Simulation summary

At the DFT (r2SCAN) level, an O atom (bonded to 2 Ga and 1 Zn; 3.90 Å from the defect) at interstitial H (charge -1; as a hydroxyl; nearest metals Zn at 2.4 Å, Zn at 2.5 Å, Zn at 2.6 Å, Zn at 2.8 Å and Ga at 2.8 Å) in amorphous gallium zinc oxide with an atomic Ga:Zn ratio of 2:1 (remark: not checked against measurements; a learned potential made the glass; metals trap two of the electrons, and in HSE06 such forms are almost never as stable as charge +1; includes a lasting rearrangement of the glass; without the cell's charged background, about 0.2 eV higher per unit of positive charge; with the core hole its sign may differ) shows an initial-state O 1s binding-energy shift (relative to its element's mean in the defect-free film) of -0.16 eV and an initial-state O 1s binding-energy shift (relative to the same atom without the defect) of 0.39 eV. At the ωB97M-V//ωB97X-D3(BJ) level, the gas-phase dissociative ionization e⁻ + SiMeF → SiMe⁺ + F + 2 e⁻ (remark: not checked against measurements) shows a thermochemical threshold energy at 0 K of 13.17 eV. According to a collision-limit estimate on ωB97M-V//PBE0-D3(BJ), the gas-phase reaction SiH3(hmds) → SiH3 + hmds (hmds: bis(trimethylsilyl)amido) (remark: not checked against measurements) has a log10 of an upper bound on the high-pressure rate constant in s⁻¹ (200 °C) of -30.4, a log10 of an upper bound on the high-pressure rate constant in s⁻¹ (300 °C) of -21.7 and a log10 of an upper bound on the high-pressure rate constant in s⁻¹ (400 °C) of -15.6. At the transition-state theory on ωB97M(2)//PBE0-D3(BJ) level, the gas-phase reaction AlMe2Cl + H2O → AlMeCl(OH) + CH4 (remark: not checked against measurements; the reactants first form a complex; the barrier from the reactants' complex may be much higher) shows a log10 of the rate per molecule in s⁻¹ under 100 Pa of the co-reactant (200 °C) of 2.8, a log10 of the rate per molecule in s⁻¹ under 100 Pa of the co-reactant (300 °C) of 2.8 and a log10 of the rate per molecule in s⁻¹ under 100 Pa of the co-reactant (400 °C) of 2.7.